DFT results

At the rev-vdW-DF2 level, monoclinic HfTaSeTeS2 (space group Pm) (remark: doubtful: it includes the strain energy of another functional's geometry) shows an excess enthalpy over a mechanical mixture of Pm HfTaSeTe3 and Pm HfTaSeS3 of 13.73 meV/atom.